Calculated properties

formula, case, functional, remark, result
gaseous CoBr(CO)2, name: bromodicarbonylcobalt, ωB97M-V//ωB97X-D3(BJ), spin-contaminated, Co 3d character of the excess-electron orbital in the relaxed anion 89 %; Co 4s character of the excess-electron orbital in the relaxed anion 9 %; r_rms of the extra electron's orbital in the relaxed anion 0.9 Å
gaseous Co(CO)2(NO), name: dicarbonyl(nitrosyl)cobalt, ωB97M-V//ωB97X-D3(BJ), spin-contaminated, Co 3d character of the excess-electron orbital in the relaxed anion 87 %; Co 4s character of the excess-electron orbital in the relaxed anion 11 %; r_rms of the extra electron's orbital in the relaxed anion 1.0 Å
gaseous CoF2(OH), name: difluoro(hydroxo)cobalt, ωB97M-V//ωB97X-D3(BJ), -, Co 3d character of the excess-electron orbital in the relaxed anion 90 %; F 2p character of the excess-electron orbital in the relaxed anion 9 %; r_rms of the extra electron's orbital in the relaxed anion 0.9 Å
gaseous Co(CO)2(NO)(CNMe), name: dicarbonyl(methyl isocyanide)(nitrosyl)cobalt, ωB97M-V//ωB97X-D3(BJ), spin-contaminated, Co 3d character of the excess-electron orbital in the relaxed anion 46 %; N 2p character of the excess-electron orbital in the relaxed anion 18 %; C 2p character of the excess-electron orbital in the relaxed anion 15 %; O 2p character of the excess-electron orbital in the relaxed anion 12 %; C 2s character of the excess-electron orbital in the relaxed anion 4 %; fraction of the relaxed anion's excess-electron orbital outside the occupied free-atom shells 5 %
gaseous CoCl2(C2H4), name: dichloro(ethylene)cobalt, ωB97M-V//ωB97X-D3(BJ), -, Co 3d character of the excess-electron orbital in the relaxed anion 96 %; r_rms of the extra electron's orbital in the relaxed anion 0.9 Å
gaseous CoF2Cl, name: chlorodifluorocobalt, ωB97M-V//ωB97X-D3(BJ), -, Co 3d character of the excess-electron orbital in the relaxed anion 86 %; Cl 3p character of the excess-electron orbital in the relaxed anion 9 %; F 2p character of the excess-electron orbital in the relaxed anion 5 %; r_rms of the extra electron's orbital in the relaxed anion 1.1 Å
gaseous Co(SiCl3)(CO), name: carbonyl(trichlorosilyl)cobalt, ωB97M-V//ωB97X-D3(BJ), -, Co 3d character of the excess-electron orbital in the relaxed anion 68 %; Co 4s character of the excess-electron orbital in the relaxed anion 29 %; r_rms of the extra electron's orbital in the relaxed anion 1.3 Å